Simulation summary

Compound & Case & Theory & Remark & Result \\
\hline
(101̄0) surface of AlN with one NH₂ group bonded to each outermost aluminum and one hydrogen atom to each outermost nitrogen & band of the N-H stretch of hydrogen-bonded NH bonded to three Al (one mode per cell) at the reacting site before the step N-H* + N-Hf(NH2)3* → (N)2Hf(NH2)2* + NH3 (earlier: HfCl4 binds at N-H and loses Cl as HCl, then NH3 replaces the grafted group's Cl with NH2, releasing HCl (three times)), 0.9 nm² cell & r²SCAN+rVV10 & not checked against measurements & surface-normal component of the infrared intensity per cell 22 km/mol \\
α-cristobalite SiO₂(101) surface with 4.9 single silanol groups per nm² & band of the bend of OH bonded to Ru and Si (one mode per cell) at the reacting site before the step O-Ru(C5H5)* + H2O → O-Ru(OH)* + CpH (earlier: RuCp2 binds at O-H and loses Cp as CpH), 1.6 nm² cell & DFT (PBEsol) & not checked against measurements; rough, from few k-points & infrared intensity per cell, sum of the two in-plane polarizations 370 km/mol \\
pristine Ir(111) slab & band of the rock of CH3 bonded to N (the 3rd highest in wavenumber of 3 such; 5 modes per cell) at the reacting site after the step Ti(NMe2)4 → Ti(NMe2)3* + NMe2*, 1.0 nm² cell & rev-vdW-DF2 & not checked against measurements; the product may have lower forms & surface-normal component of the infrared intensity per cell 1.1 km/mol \\
(OH + H)/Si(100)-(2×1) with one pair on every dimer and all pairs oriented alike along the row & band of the Si-O stretch of OH bonded to Si (one mode per cell) at the reacting site after the step O-H* + MoO2Cl2 → O-MoO2Cl* + HCl, 1.2 nm² cell & rev-vdW-DF2 & not checked against measurements; the product may have lower forms & surface-normal component of the infrared intensity per cell 21 km/mol \\
Ru(0001), with a quarter layer of O in hcp hollows (2×2) & band of the antisymmetric Ru-O stretch of O bonded to In and three Ru (2 modes per cell) at the reacting site after the step InMe3 → InMe2* + Me*, 1.0 nm² cell & DFT (PBEsol) & not checked against measurements; another conformer than in r2SCAN+rVV10; the product may have lower forms & surface-normal component of the infrared intensity per cell 0.3 km/mol \\
hydroxylated monoclinic HfO2(-111), with 2.3 terminal OH and 2.3 bridging OH per nm² & band of the bend of OH bonded to two Hf (the higher in wavenumber of 2 such; one mode per cell) at the reacting site before the step OH* + MeSO3H → O3SMe* + H2O, 1.3 nm² cell & DFT (PBEsol) & not checked against measurements; rough, from few k-points & infrared intensity per cell, sum of the two in-plane polarizations 120 km/mol \\
amorphous InGaZnO₄ with 6.9 OH/nm² & band of the Ga-O stretch of O bonded to Ga and Si (one mode per cell) at the reacting site after the step O-Si(SiCl3)Cl2* + H2O → O-Si(SiCl3)Cl(OH)* + HCl (earlier: Si2Cl6 binds at O-H and loses Cl as HCl; SiCl3 = trichlorosilyl), 1.2 nm² cell & rev-vdW-DF2 & not checked against measurements; one small patch, and a learned potential made the glass; the product may have lower forms & surface-normal component of the infrared intensity per cell 4.8 km/mol \\
(001) face of germanium (2×1 structure, rest of the surface covered with Cl) & band of the Ge-H stretch of GeH bonded to three Ge (one mode per cell) at the reacting site after the step SiH4(g) → SiH3* + H* (at the two atoms of one dimer (bare Ge and bare Ge)), 2.6 nm² cell & DFT (PBEsol) & not checked against measurements; the product may have lower forms; rough, from few k-points & infrared intensity per cell, sum of the two in-plane polarizations 19 km/mol \\